GeHf<sub>3</sub>C<sub>3</sub>Sn (P3m1) | PBE | density of electronic states g(E) within roughly 0.2 eV on either side of the Fermi level 0.277 states/eV per atom
AgAuLa<sub>2</sub>Sb<sub>4</sub> (P-4m2) | vdW-DF-cx+U | density of electronic states g(E) within roughly 0.2 eV on either side of the Fermi level 0.279 states/eV per atom
L12 ScAl3 (Pm-3m) | LDA | density of electronic states g(E) within roughly 0.2 eV on either side of the Fermi level 0.300 states/eV per atom | mean Fermi speed 7.672 10⁵ m/s
Pt<sub>3</sub>SSe<sub>5</sub> (P3m1), +3% (0001) biaxial strain | LDA | density of electronic states g(E) within roughly 0.2 eV on either side of the Fermi level 0.229 states/eV per atom
B2 CuTi (Pm-3m), CsCl-type input structure | r2SCAN (remark: doubtful) | density of electronic states g(E) within roughly 0.2 eV on either side of the Fermi level 0.547 states/eV per atom | spin polarization P close to the Fermi level -15.77 %
AlCu<sub>2</sub>Co<sub>2</sub> (Imm2), [100] axis strained uniaxially by -0.5% | PBEsol | density of electronic states g(E) within roughly 0.2 eV on either side of the Fermi level 0.646 states/eV per atom | spin polarization P close to the Fermi level -41.95 % | highest spin magnetic moment among all atomic sites 1.592 Bohr magnetons | E(ε) − E(0) 0.185 meV atom⁻¹
Mn2PCl (P3m1) | r2SCAN (remark: not the ground state) | density of electronic states g(E) within roughly 0.2 eV on either side of the Fermi level 0.411 states/eV per atom | mean Fermi speed 2.890 10⁵ m/s | spin polarization P close to the Fermi level -53.13 % | highest spin magnetic moment among all atomic sites 3.949 Bohr magnetons
NiCo<sub>2</sub>FeB<sub>4</sub> (Pm), biaxially strained by +2% in the (010) plane, cell otherwise fixed | MS2 (remark: doubtful) | density of electronic states g(E) within roughly 0.2 eV on either side of the Fermi level 0.260 states/eV per atom
GaHgSSe, two-dimensional (2D) nanosheet | BLYP | density of electronic states g(E) within roughly 0.2 eV on either side of the Fermi level 0.577 states/eV per atom
β-AgLi (Pm-3m) | r2SCAN | density of electronic states g(E) within roughly 0.2 eV on either side of the Fermi level 0.281 states/eV per atom
Al3NbC4 (Cmmm) | LDA | density of electronic states g(E) within roughly 0.2 eV on either side of the Fermi level 0.519 states/eV per atom
InAl (R-3m) | PBE | density of electronic states g(E) within roughly 0.2 eV on either side of the Fermi level 0.454 states/eV per atom | mean Fermi speed 13.38 10⁵ m/s
hcp Ag (P63/mmc) | r2SCAN | density of electronic states g(E) within roughly 0.2 eV on either side of the Fermi level 0.271 states/eV per atom | mean Fermi speed 14.15 10⁵ m/s
Pb<sub>2</sub>Si (Imm2), [100] axis strained uniaxially by -1.5% | PBE | density of electronic states g(E) within roughly 0.2 eV on either side of the Fermi level 0.208 states/eV per atom | E(ε) − E(0) 0.387 meV atom⁻¹ | uniaxial tensile stress (negative in compression) -0.366 GPa
Ni<sub>2</sub>InSb (P-6m2) | revPBE | density of electronic states g(E) within roughly 0.2 eV on either side of the Fermi level 0.566 states/eV per atom | mean Fermi speed 6.051 10⁵ m/s
NaMoO2 (R-3m), +1.5% biaxial strain in the (11-20) plane, other dimensions held | PBEsol | density of electronic states g(E) within roughly 0.2 eV on either side of the Fermi level 0.272 states/eV per atom | mean Fermi speed 6.189 10⁵ m/s | E(ε) − E(0) 4.993 meV atom⁻¹ | direction-averaged in-plane stress σ<sub>ip</sub> (positive for tension) 5.487 GPa
PtCo<sub>2</sub>Fe<sub>3</sub> (P-3m1) | r2SCAN | density of electronic states g(E) within roughly 0.2 eV on either side of the Fermi level 0.879 states/eV per atom | spin polarization P close to the Fermi level -69.04 % | highest spin magnetic moment among all atomic sites 3.130 Bohr magnetons
Al<sub>2</sub>NiRh (P4/mmm), -3.6% (001) biaxial strain | RPBE | density of electronic states g(E) within roughly 0.2 eV on either side of the Fermi level 0.382 states/eV per atom | mean Fermi speed 5.233 10⁵ m/s | E(ε) − E(0) 15.68 meV atom⁻¹ | direction-averaged in-plane stress σ<sub>ip</sub> (positive for tension) -5.345 GPa
RuAs (Pnma), [001] axis strained uniaxially by -2% | LDA | density of electronic states g(E) within roughly 0.2 eV on either side of the Fermi level 0.856 states/eV per atom
RuMnO<sub>3</sub> (R3c), -1% (0001) biaxial strain | PBE | density of electronic states g(E) within roughly 0.2 eV on either side of the Fermi level 0.394 states/eV per atom | spin polarization P close to the Fermi level 94.75 % | highest spin magnetic moment among all atomic sites 2.947 Bohr magnetons | E(ε) − E(0) 1.057 meV atom⁻¹ | direction-averaged in-plane stress σ<sub>ip</sub> (positive for tension) -1.689 GPa
SbVS<sub>4</sub> (P-6m2), constrained to the SbNbS<sub>4</sub> lattice | r2SCAN+rVV10 | density of electronic states g(E) within roughly 0.2 eV on either side of the Fermi level 0.450 states/eV per atom | spin polarization P close to the Fermi level 29.00 % | highest spin magnetic moment among all atomic sites 1.348 Bohr magnetons
GaCuK<sub>2</sub>H<sub>6</sub> (Fm-3m), at 3 gigapascals | PBEsol | density of electronic states g(E) within roughly 0.2 eV on either side of the Fermi level 0.106 states/eV per atom
AlSn<sub>3</sub> (P4/mmm), constrained to the In<sub>3</sub>Al lattice | r2SCAN | density of electronic states g(E) within roughly 0.2 eV on either side of the Fermi level 0.538 states/eV per atom
Si<sub>5</sub>C<sub>3</sub>Ge<sub>2</sub> (R3m), +3% (0001) biaxial strain | PBE | density of electronic states g(E) within roughly 0.2 eV on either side of the Fermi level 0.193 states/eV per atom | direction-averaged in-plane stress σ<sub>ip</sub> (positive for tension) 3.651 GPa
CoSi (Fm-3m) | PBEsol | density of electronic states g(E) within roughly 0.2 eV on either side of the Fermi level 0.719 states/eV per atom | energy difference ΔE with respect to the P213 phase 760.5 meV atom⁻¹
B2 AlNi (Pm-3m) | r2SCAN | density of electronic states g(E) within roughly 0.2 eV on either side of the Fermi level 0.402 states/eV per atom | mean Fermi speed 7.508 10⁵ m/s
Cd2SeTe (P-6m2), at 1.5 GPa | PBEsol | density of electronic states g(E) within roughly 0.2 eV on either side of the Fermi level 0.129 states/eV per atom
AlTi<sub>3</sub>B (Pm-3m) | LDA | density of electronic states g(E) within roughly 0.2 eV on either side of the Fermi level 0.585 states/eV per atom
Co<sub>3</sub>Zr<sub>3</sub>Ge<sub>2</sub>Si (P-6) | RPBE | density of electronic states g(E) within roughly 0.2 eV on either side of the Fermi level 0.682 states/eV per atom | spin polarization P close to the Fermi level 8.82 % | highest spin magnetic moment among all atomic sites 0.237 Bohr magnetons
Al | PBEsol+SOC | density of electronic states g(E) within roughly 0.2 eV on either side of the Fermi level 0.390 states/eV per atom | mean Fermi speed 14.85 10⁵ m/s
Sn<sub>2</sub>CuAg<sub>5</sub> (Pm), [001] axis strained uniaxially by -1% | RPBE | density of electronic states g(E) within roughly 0.2 eV on either side of the Fermi level 0.253 states/eV per atom
CaBaGe<sub>2</sub>O<sub>6</sub> (P4/mmm) | PBE | density of electronic states g(E) within roughly 0.2 eV on either side of the Fermi level 0.019 states/eV per atom